{"compound": "free-standing HfO2 slab (parent phase: polar orthorhombic Pca21, orientation: (001), cation layers: 6)", "system": "polar axis c, with 2 × (O added as a peroxide) on each face per 26 Å² cell, faces named by its polarization as cut", "method": "r²SCAN+rVV10", "remark": "not checked against measurements; the film left that phase as it relaxed, and what it became depends on the search", "spacing between cation layers 1 and 2 (counted from the polarization's positive face) [Å]": 2.626, "spacing between cation layers 2 and 3 (counted from the polarization's positive face) [Å]": 2.624, "spacing between cation layers 3 and 4 (counted from the polarization's positive face) [Å]": 2.618, "spacing between cation layers 4 and 5 (counted from the polarization's positive face) [Å]": 2.623, "spacing between cation layers 5 and 6 (counted from the polarization's positive face) [Å]": 2.626}
{"compound": "m-Hf0.5Zr0.5O2 (100) slab in vacuum (P21/c, 6 cation layers)", "system": "Hf/Zr in alternate layers, double-sided adsorption, 1 HF per side, cell area 27 Å²", "method": "r²SCAN+rVV10", "remark": "not checked against measurements", "spacing between cation layers 1 and 2 (counted from the surface, mean of both faces) [Å]": 2.261, "spacing between cation layers 2 and 3 (counted from the surface, mean of both faces) [Å]": 2.795, "spacing between cation layers 3 and 4 (counted from the surface, mean of both faces) [Å]": 2.248}
{"compound": "isolated TiO2(112) slab of 6 cation layers cleaved from bulk anatase (I41/amd)", "system": "after replacement of 1 O with 1 NH per 29 Å² on each of the two surfaces", "method": "r²SCAN+rVV10", "remark": "not checked against measurements", "spacing between cation layers 1 and 2 (counted from the surface, mean of both faces) [Å]": 2.280, "spacing between cation layers 2 and 3 (counted from the surface, mean of both faces) [Å]": 2.319, "spacing between cation layers 3 and 4 (counted from the surface, mean of both faces) [Å]": 2.316}
{"compound": "a free-standing (011) film of 8 cation layers cut from antipolar orthorhombic (Pbca) ZrO2", "system": "indexed on a 10.1 × 5.3 × 5.1 Å cell, bare", "method": "r²SCAN+rVV10", "remark": "not checked against measurements", "spacing between cation layers 1 and 2 (counted from the surface, mean of both faces) [Å]": 1.644, "spacing between cation layers 2 and 3 (counted from the surface, mean of both faces) [Å]": 1.885, "spacing between cation layers 3 and 4 (counted from the surface, mean of both faces) [Å]": 1.821, "spacing between cation layers 4 and 5 (counted from the surface, mean of both faces) [Å]": 1.835}
{"compound": "free-standing θ-Al2O3(100) slab (C2/m) with 6 cation layers", "system": "hkl for a 11.8 × 2.9 × 5.6 Å cell, 2×1 in-plane cell, +1 H2O per face per 33 Å²", "method": "r²SCAN+rVV10", "remark": "not checked against measurements", "spacing between cation layers 1 and 2 (counted from the surface, mean of both faces) [Å]": 2.842, "spacing between cation layers 2 and 3 (counted from the surface, mean of both faces) [Å]": 2.853, "spacing between cation layers 3 and 4 (counted from the surface, mean of both faces) [Å]": 2.843}